Computed values

We ran r²SCAN on a Zn atom (bonded to 4 O; 3.69 Å from the defect) at an O vacancy (charge 0; the missing O was bonded to 2 Ga and 1 Zn; nearest metals Ga at 1.5 Å, Ga at 1.6 Å, Zn at 1.6 Å, Zn at 3.7 Å and Ga at 3.8 Å) in amorphous gallium-zinc oxide (2:1 Ga:Zn) (remark: such values missed their lab check; a learned potential made the glass) and found that its ⁶⁷Zn quadrupole coupling C_Q (eQV_zz/h) is 26.8 MHz and its EFG asymmetry parameter η is 0.36.
When NO on GaN(0001) with 75% of top Ga sites capped by NH$_2$ and 25% by NH$_3$ (non-dissociative adsorption, θ = 0.95 nm⁻²) is calculated with r2SCAN+rVV10 (remark: the slab has an unscreened polarization field), the Bader net charge on the adsorbed molecule or its fragments is -0.10 e, the vacuum level shift upon adsorption is 0.20 eV and the magnitude of the net Hirshfeld spin moment on the adsorbate is 0.98 Bohr magnetons.
We ran r2SCAN with HSE06 band edges on the point defect Au$_\text{Sc}$ in cubic Sc$_2$O$_3$ (24d site, 6-fold O coordination, mean distance 2.12 Å) (remark: spin-orbit coupling matters here, and is left out; less sure for a partly filled d or f shell; the host's gap may be too narrow) and found that its transition level ε(0/−2) measured from the VBM is 3.09 eV and its transition level ε(0/−2) measured down from the CBM is 2.60 eV.
When Bi_3 on single-layer WS$_2$ (adsorption only, no surface reaction) is calculated with GGA-PBEsol (remark: the same calculation in r2SCAN+rVV10 missed its lab check), the flat-lying to heaped or upright conversion energy is 0.18 eV.
We ran BEEF-vdW on rev-vdW-DF2 geometries on an ordered monolayer of the thiol C12H26S (R-SH → RS* + ½ H2, R = dodecyl) on clean ZrN(100) (Γ = 3.82 molecules nm⁻², 2/cell) (remark: not checked against measurements) and found that its monolayer formation energy per molecule from the uncoated substrate and the vapor (negative values favorable) is -2.38 eV and its work function of the surface without the monolayer is 2.70 eV.
We ran r2SCAN+rVV10 on a free-standing (001) film of 6 cation layers cut from polar orthorhombic (Pca21) Hf0.5Zr0.5O2 (polar axis c, Hf and Zr in alternate planes, with 3 H2O taken up on each face per 26 Å² cell, faces named by its polarization as cut) (remark: not checked against measurements; the film left that phase as it relaxed, and what it became depends on the search) and found that its surface excess energy per unit area relative to the parent crystal and gaseous H$_2$O at 0 K, averaged over both sides is -0.517 J m⁻² and its relative energy (references: bulk monoclinic P21/c and free H$_2$O, 0 K) is -102.9 meV per cation.
When Mn at the grain boundary of a Σ3 (112)[1-10] symmetric tilt bicrystal of fcc Cu (taking the place of copper atoms, 3.19 solute atoms per square nanometre) is calculated with r²SCAN, the minimum Mn–Cu separation is 2.53 Å, the Bader charge on the manganese solute is 0.72 e, the solute-induced expansion normal to the boundary (relative to the clean boundary) is 0.06 Å and the Mn solute magnetic moment is 3.95 Bohr magnetons.
We ran r2SCAN on r2SCAN+rVV10 geometries on the reaction Si-C + H2S → Si-SH + H-C of one molecule with one Si-C bond in a-SiOCN (11 at.% H, Si$_{40}$O$_{40}$N$_{18}$C$_{10}$H$_{14}$ supercell) (at a representative 1.86 Å Si–C bond, attacked Si coordinated by 2 O, 1 N and 1 C, leaving C by 2 H and 2 Si at 109°, 110° and 112° to the bond) (remark: not checked against measurements; the glass is a bond-switching model) and found that its E(pre-reaction complex) − E(empty glass) − E(free molecule) is -0.32 eV.
We ran ωB97X-D3(BJ) on the gas-phase abstraction Ir(acac)3 + H → Ir(CH3C(O)CHC(CH2)O)(acac)2 + H2 (acac: acetylacetonate) and found that its C–H bond distance (reacting bond, first reactant) is 1.10 Å, its Mayer bond order of the reacting C-H bond in the first reactant is 0.96, its Hirshfeld stockholder charge of the first reactant's iridium atom is 0.36 e and its Hirshfeld partial charge on C at the reaction center of the first reactant is -0.11 e.
We ran HSE06 on r2SCAN geometries on an O atom (bonded to 1 In and 2 Ga; 3.86 Å from the defect) at interstitial H (charge +1; as a hydroxyl; nearest metals Ga at 2.5 Å, In at 2.9 Å, In at 2.9 Å, Ga at 3.0 Å and Ga at 3.2 Å) in amorphous indium-gallium oxide (1:2 In:Ga) (remark: such values missed their lab check; a learned potential made the glass; the structure isn't a minimum in HSE06) and found that its oxygen-17 quadrupolar coupling C_Q is 4.52 MHz.
We ran LAK on r2SCAN geometries on an O atom (bonded to 2 In and 1 Zn; 3.50 Å from the defect) at interstitial H (charge -1; as a hydroxyl; nearest metals Zn at 2.5 Å, Ga at 2.7 Å, Zn at 2.7 Å, In at 2.9 Å and In at 2.9 Å) in amorphous In-Ga-Zn oxide (In:Ga:Zn = 2:1:3) (remark: such values missed their lab check; a learned potential made the glass; it may ionize in a larger cell; metals trap two of the electrons, and in HSE06 such forms are almost never as stable as charge +1; includes a lasting rearrangement of the glass) and found that its oxygen-17 quadrupolar coupling C_Q is 4.22 MHz.
We ran ωB97M-V/SMD//B3LYP-D4 on aqueous Ti–N bond cleavage by H$_2$O$_2$ (O–O bond intact) in the TiF$_3$-NHTi(OH)$_3$ cluster model of an oxidized titanium nitride surface (microsolvated by 3 extra waters, 1 mol/L etchant, metal binds the entering ligand first) (remark: this method missed its lab check; includes the metal's uptake of water; the metal may hold too few waters; forms with a further bridge, which can be much lower, were left out) and found that its electronic energy of the third intermediate, bond-intact adduct with a new group other than water on the metal, measured from the separated reactants is -194.2 kJ/mol, its electronic energy change from the isolated reactants to the fourth TS (cleavage of the titanium–nitrogen bond) is -165.3 kJ/mol and its product complex (PC) electronic energy relative to infinitely separated reactants is -260.0 kJ/mol.
When the gas-phase reaction of NiCl$_2$ with HBr giving the oxidative-addition product NiHBrCl$_2$ is calculated with PBE0-D3(BJ) on a saddle from the learned potential OrbMol-v2 (remark: not checked against measurements; DFT didn't confirm this saddle), the triplet-path TS energy relative to the isolated reactants (electronic, no ZPE) is 216.0 kJ/mol.
We ran r2SCAN+rVV10//rev-vdW-DF2 on the reaction Ru(Me-amd)2(CO)2* → Ru(CH3NC(CH3)NCH2)(Me-amd)(CO)2* + H* on Al-terminated RuAl(100) precovered with 1.9 CH3CH(CH2)CH3 per nm² (1.61 nm² cell, Me-amd: N,N'-dimethylacetamidinate) (remark: the same calculation in rev-vdW-DF2 missed its lab check on clean surfaces' barriers; any barrier to entering the layer is left out) and found that its E$_{TS}$ − E(gas-phase reactant) is -1.39 eV.
When the Si$_2$Cl$_6$* → SiCl$_2$SiCl$_3$* + Cl* step on CoSi$_2$(111) with Si termination and 8.1 Cl per nm² preadsorbed (in-plane cell area 1.12 nm²) is calculated with optB88-vdW//rev-vdW-DF2 (remark: the same calculation in rev-vdW-DF2 missed its lab check on clean surfaces' barriers; the saddle has no imaginary mode on a rigid slab; the surface itself rearranges; the layer rearranges into a higher form than its reference, and a lower one may exist; the saddle is mainly another motion than the bond's breaking), the E$_{TS}$ − E(gas-phase reactant) is 3.20 eV and the ΔE$_{TS}$ relative to the clean surface (gas-phase reference for both) is 2.91 eV.
When an O atom (neighbours In at 2.07 Å (which has 5 O), In at 2.08 Å (5 O), In at 2.11 Å (6 O)) in amorphous In-Ga oxide (In:Ga = 2:1) (defect-free, quenched sample 6, 1 eV broadening, energy scale calibrated to ZnO's measured peak) is calculated with LAK with a full core hole on r2SCAN geometries (remark: such values missed their lab check; a learned potential made the glass), the X-ray absorption peak energy E$_p$ (O K edge, 5th of 5 peaks) is 547.0 eV.
We ran r²SCAN on an In atom (with a share of the trapped electrons; neighbours O at 2.16, 2.16, 2.26, 2.37 and 2.58 Å; nearest metal In at 2.86 Å; 3.84 Å from the defect) at interstitial H (charge -1; as a hydroxyl; nearest metals In at 2.4 Å, In at 2.5 Å, In at 2.7 Å, In at 2.9 Å and In at 2.9 Å) in amorphous In$_2$O$_3$ (remark: a learned potential made the glass; it may ionize in a larger cell; metals trap two of the electrons, and in HSE06 such forms are almost never as stable as charge +1; includes a lasting rearrangement of the glass) and found that its Δn$_s$ in the atomic sphere relative to the same atom without the defect is 0.13.
We ran r2SCAN ΔSCF on the Si$_\text{C}$–Si$_\text{C}$ center in 4H-SiC (P6$_3$mc, #186) (4H polytype, charge +2, on the C site with 4 Si at 1.88 to 1.90 Å, atom: Si with 5 Si at 2.18 to 2.55 Å, part of the defect) (remark: such values missed their lab check; the frozen core may make Si's shifts 10 to 20% too large) and found that its Si 2p BE shift referenced to the mean over Si sites in the pristine host is -1.02 eV, its initial-state Si 2p binding-energy shift with respect to the Si site average in the pristine crystal is -0.48 eV and its core-hole screening component of the Si 2p XPS chemical shift with respect to the mean over silicon sites in the defect-free crystal is -0.54 eV.
When C on B's site beside P on N's site in free-standing monolayer h-BN is calculated with HSE (remark: the conduction band edge is a weakly bound state; a charge is only barely stable; such values missed their lab check), the transition level ε(0/−1) measured down from the CBM is 0.11 eV.
We ran LAK on r2SCAN geometries on an O atom (bonded to 3 Ga; 2.78 Å from the defect) at interstitial H (charge +1; as a hydroxyl; nearest metals Ga at 2.3 Å, Ga at 2.4 Å, Ga at 2.7 Å, Ga at 3.0 Å and Ga at 3.0 Å) in amorphous indium gallium zinc oxide with an atomic ratio of In:Ga:Zn = 1:4:1 (remark: such values missed their lab check; a learned potential made the glass) and found that its oxygen-17 quadrupolar coupling C_Q is 4.07 MHz.
When the reaction HI* → H* + I* on Ru(0001) precovered with 1.3 dmpd per nm² (1.59 nm² cell, dmpd: 2,4-dimethylpentadienyl) is calculated with rev-vdW-DF2 (remark: this method missed its lab check on clean surfaces' barriers; any barrier to entering the layer is left out; the saddle is mainly another motion than the bond's breaking), the E$_{TS}$ − E(gas-phase reactant) is -0.58 eV.
When one impact of a neutral 25 eV Ar atom on hydroxylated m-HfO$_2$ (-111) bearing 2.3 on-top and 2.3 bridge-bonded OH/nm², after replacement of OH by F at 4.6/nm² (normal incidence, aimed 0.1 Å from the highest Hf atom, on a line passing 1.88 Å from an F 0.6 Å above the top and 0.10 Å from an Hf 0.4 Å below the top, slab at 0 K) is calculated with PBEsol on r2SCAN geometries (remark: not checked against measurements; one trajectory, not a mean; too near zero to tell its sign), the net energy change of the relaxed slab plus any departed species at rest, relative to the pristine slab and the free projectile is 0.01 eV.
We ran r²SCAN on heavily doped InP (F-43m) with 1.56% substitution of In by Pb ([Pb] = 3.1×10²⁰ cm⁻³) (ordered neutral dopants, r2SCAN+rVV10 lattice parameters of the pristine host, spin-orbit coupling neglected) (remark: not checked against measurements) and found that its folding-corrected conduction band slope dE/dk relative to the undoped band's, at the energy one electron per dopant would fill up to is 0.99, its conduction-band spectral weight after unfolding, at the energy one electron per impurity atom would reach is 89 %, its Pb contribution to the conduction band at the energy reached by filling it with one electron per dopant is 0.4 % and its host CB weight on the substitution site before doping (at E$_F$ for one electron per dopant) is 0.9 %.
When the recoil ejection of AlCl from the surface of clean Al(111) surface after addition of 14.5 Cl/nm² (kick along the outward normal to the group fragment of 1 Al and 1 Cl as a whole with ligands that it shared with its neighbours, which has 8 Al-Al and 1 Cl-Al bonds to the surface and whose Al lies 5.68 Å below the highest atom, 0.83 nm² cell at 0 K, one trajectory after a recoil of 11.31 eV, the departing fragment being the kicked atoms with any ligands that hung on them, less any that have broken away) is calculated with r2SCAN molecular dynamics, the vertical rise of the escaping fragment at 377.68 fs is 6.53 Å, the vertical rise of the escaping fragment at 420.14 fs is 7.04 Å and the vertical rise of the escaping fragment at 470.41 fs is 7.52 Å.
We ran r²SCAN on Br on O's site in cubic SrTiO3 (Pm-3m) and found that its Q$_{Bader}$(Br), q = +1 is -0.65 e.
When O_i defect in amorphous In-Ga-Zn oxide, cation ratio In:Ga:Zn = 3:1:1 (where, in charge state 0, a peroxide bond joins an O lying 1.99 Å from Zn and 2.18 Å from In to an O lying 2.15, 2.24 and 2.64 Å from three In atoms) is calculated with DD-PBE0 (remark: a learned potential made the glass; not checked against measurements, and a related check on crystals missed; one site in one model; includes a lasting rearrangement of the glass), the transition level ε(0/−2) measured down from the CBM is 0.82 eV and the transition level ε(0/−2) measured from the VBM is 2.15 eV.
We ran DD-PBE0 on HSE06 geometries on the point defect Se$_\text{N}$ in AlN (charge 0, spin 1/2, about Cs symmetry, nucleus: Al with 4 N at 1.86 to 1.90 Å, 4.96 Å from the atom with the most spin, mean of 2 alike) (remark: the isotropic part lacks core polarization) and found that its ²⁷Al Fermi contact coupling A$_{iso}$ is 39.9 MHz and its b(²⁷Al) = (A$_∥$ − A$_{iso}$)/2 is 1.53 MHz.
We ran ωB97X-D3(BJ) on the initial complex formed between Pt(CH$_3$)$_2$(CO) and H$_2$O in the gas phase before the oxidative-addition step that yields PtH(CH$_3$)$_2$(OH)(CO) (multiplicity = 1) and found that its entropy minus the summed entropies of the isolated reactants, all at 1 bar and 298 K is -132.3 J/(mol K) and its Hirshfeld charge of the first reactant fragment is -0.17 e.
We ran PBEsol ΔSCF on r2SCAN+rVV10 geometries on a C atom (in C2H6Al; bonded to 3 H and Al; one of 2 alike) of the adsorbed product of the step AlMe3 → AlMe2* + Me* on clean Ag(111) (0.87 nm⁻² coverage) (remark: not checked against measurements; the product may have lower forms) and found that its ΔBE(C 1s) vs. C bonded to 3 H and Al in AlMe3(g) (adsorbate-free surface work function added) is -1.70 eV.
We ran HSE06 on r2SCAN geometries on an O atom (bonded to 1 In, 1 Ga and 1 Zn at 1.80 to 2.15 Å) in amorphous indium gallium zinc oxide with an atomic ratio of In:Ga:Zn = 4:1:1 (defect-free quenched configuration #6) (remark: such values missed their lab check; a learned potential made the glass) and found that its oxygen-17 quadrupolar coupling C_Q is 6.01 MHz.
When the reaction WBr5(g) + 5/3 (CH3)2NNH2(g) → W(s) + 5/3 CH3NCH2(g) + 5/6 N2(g) + 5 HBr(g) is calculated with rev-vdW-DF2 (remark: this method missed its lab check, putting depositions too far uphill), the reaction energy from total electronic energies is 1.84 eV, the reaction free energy ΔG(T = 200 °C, p$_i$ = 1 bar for each gas) is -2.16 eV, the reaction free energy ΔG(T = 300 °C, p$_i$ = 1 bar for each gas) is -2.84 eV and the reaction free energy ΔG(T = 400 °C, p$_i$ = 1 bar for each gas) is -3.52 eV.
We ran r²SCAN on wurtzite-structure GaN containing 8.33 at.% lithium and 16.7 at.% silicon relative to total cations (stress-free, one Ga$_{36}$Si$_8$Li$_4$N$_{48}$ SQS, most favourable unconstrained ferroelectric reversal path identified in a cell of 48 f.u.) (remark: not checked against measurements) and found that its polarisation switching barrier is 118.1 meV per formula unit.